## Mg-Nb-Pt compound MgNbPt2 (P4/mmm), (1 1 0)-oriented surface, 6.1-Å-thick slab
r²SCAN results
work function: 4.4 eV

## Rh-Cu-Zn compound RhCu4Zn5 (P4/mmm), (1 0 1)-oriented surface, 5.8-Å-thick slab
r2SCAN+SOC results
work function: 4.2 eV

## strontium gallium silicide SrGaSi (P-6m2), (11-20)-oriented surface, 10.4-Å-thick slab
r2SCAN+rVV10 results
work function: 3.7 eV

## Ce-Pt-Zn compound CePtZn (Pnma), (0 0 1)-oriented surface, 4.0-Å-thick slab
GGA-PBEsol results
work function: 3.2 eV

## PbZr2C MAX phase, (11-20)-oriented surface, 6.7-Å-thick slab
HSE results
work function: 3.3 eV

## Pt5Cu (C2/m), (100) surface, 11.6 Å film
optB88-vdW results
work function: 6.0 eV

## vanadium manganese telluride VMn3Te8, Cr substitutional on Mn in a sheet, sublattice concentration 1/9
r²SCAN results
work function: 5.1 eV

## Co-Pt-Ni compound CoPt3Ni2 (Cmmm), (0 1 0)-oriented surface, 5.7-Å-thick slab
GGA-PBEsol results
work function: 5.4 eV

## eta-Ni3Ti, (0001)-oriented surface, 6.2-Å-thick slab
r²SCAN results
work function: 5.0 eV

## ordered Ta0.1Nb0.9 (P4/mmm), (1 0 1)-oriented surface, 12.8-Å-thick slab
rMS-RPBEl results
work function: 3.4 eV

## Au-Cu-In compound AuCuIn (I4/mmm), (0 0 1)-oriented surface, 20.4-Å-thick slab
r2SCAN+SOC results
work function: 4.3 eV

## VPd (Pnma), (100) surface, 13.8 Å film
r²SCAN results
work function: 4.3 eV

## ErTiGe, (001) film, about 8 Å thick, with Y for the outermost Er
PBEsol+U+SOC results
work function: 2.8 eV

## V-Mo compound V5Mo3 (P4/mmm), (1 1 0)-oriented surface, 4.3-Å-thick slab
r²SCAN results
work function: 4.6 eV

## Y-Au-Bi compound YAuBi2, (101) slab, film thickness ca. 8 Å, Miller indices {112} in the underlying tetragonal lattice, Sb substitution at the outermost Bi positions
rev-vdW-DF2 results
work function: 4.4 eV

## hafnium niobium vanadium carbide HfNb2VC4 (I4/mmm), (1 0 0)-oriented surface, 4.4-Å-thick slab
GGA-PBEsol results
work function: 3.4 eV

## Rh-Pt compound RhPt3 (R-3m), (11-20)-oriented surface, 12.4-Å-thick slab
r²SCAN results
work function: 5.1 eV

## BaAg2Al, (11-20) film, about 11 Å thick (on the ordered crystal's own axes), with Li for the outermost Ag
HSE results
work function: 2.9 eV

## Y2Ta2C3 (C2/m), (001) surface, 10.9 Å film
GGA-PBEsol results
work function: 3.8 eV

## Cu-In compound Cu8In (I4/mmm), (1 0 0)-oriented surface, 11.6-Å-thick slab
LDA results
work function: 4.4 eV

## ytterbium platinum germanide YbPtGe (Pnma), (0 1 0)-oriented surface, 6.5-Å-thick slab
r2SCAN+D3(BJ)-ATM results
work function: 3.9 eV

## Hg-Bi compound HgBi2 (P-3m1), (10-10)-oriented surface, 3.9-Å-thick slab
HISS+SOC results
remark: doubtful
work function: 4.3 eV

## Ru-Pt-Ni compound Ru3Pt2Ni (Cm), (0 1 0)-oriented surface, 5.4-Å-thick slab
HSE03 results
remark: doubtful
work function: 4.7 eV

## chromium nitride Cr4N (Fdd2), (0 1 0)-oriented surface, 9.2-Å-thick slab
HSE results
work function: 3.7 eV

## paramontroseite VO2 (Pnma), (100) surface, 13.9 Å film
WC results
work function: 5.6 eV
experiment: VO2 (P21/c): work function = 4.81 eV

## palladium silicide Pd4Si, (101) slab, ca. 9 Å thick, outermost palladium exchanged for silver
HSEsol results
work function: 4.4 eV

## YZn2Sn2 (Cmcm), (001) surface, 4.3 Å film
r²SCAN results
work function: 4.3 eV

## Zr3GeO (Cmcm), (1 0 0)-oriented surface, 5.3-Å-thick slab
r2SCAN+D3(BJ) results
work function: 3.3 eV

## Ti-Al compound Ti2Al (P6_3/mmc), (10-10)-oriented surface, 3.9-Å-thick slab
GGA-PBEsol results
work function: 4.1 eV

## Y-Au-Cu-Zn compound Y4AuCu2Zn (R-3m), (10-10)-oriented surface, 7.1-Å-thick slab
GGA-PBEsol results
work function: 3.2 eV

## Ag-Al compound Ag7Al3 (P-1), (0 0 1)-oriented surface, 14.0-Å-thick slab
GGA-PBEsol results
work function: 4.2 eV

## Fe2Co (I4/mmm), (110) surface, 4.0 Å film
r²SCAN results
work function: 4.7 eV